Simulation summary

| compound | method | remark | result |
|---|---|---|---|
| amorphous hafnium zirconium oxynitride (Hf0.5Zr0.5O1.333N0.444) | r2SCAN with HSE06's shift | a learned potential made the glass | calculated Tauc gap 3.68 eV; refractive index (633 nm) 2.353 |
| amorphous silicon boron oxynitride (Si0.92B0.08O0.621N0.893) | r2SCAN with HSE06's shift | a learned potential made the glass | calculated Tauc gap 4.69 eV; refractive index (633 nm) 1.825 |
| amorphous In0.52Zn0.25Ga0.13W0.1O1.53 | r2SCAN with HSE06's shift | a learned potential made the glass | calculated Tauc gap 2.84 eV; refractive index (633 nm) 2.086 |
| a-Ta₂O₅–SiO₂–TiO₂ (47.1 mol% Ta₂O₅, 27.9 mol% SiO₂, 25 mol% TiO₂) | r2SCAN with HSE06's shift | a learned potential made the glass | calculated Tauc gap 4.58 eV; refractive index (633 nm) 2.011 |
| amorphous Hf0.54Ta0.25Y0.14Si0.07O2.06 | r2SCAN with HSE06's shift | a learned potential made the glass | calculated Tauc gap 4.95 eV; refractive index (633 nm) 2.051 |
| amorphous Ta0.72Si0.21Ti0.07O2.36 | r2SCAN with HSE06's shift | a learned potential made the glass | calculated Tauc gap 4.65 eV; refractive index (633 nm) 1.973 |
| amorphous hafnium zirconium oxynitride (Hf0.91Zr0.09O1.106N0.596) | r2SCAN with HSE06's shift | a learned potential made the glass | calculated Tauc gap 3.48 eV; refractive index (633 nm) 2.393 |
| amorphous Se0.35Te0.33Ge0.32 | r2SCAN with HSE06's shift | a learned potential made the glass; this method failed a lab check: Tauc gap, between like materials | calculated Tauc gap 0.953 eV |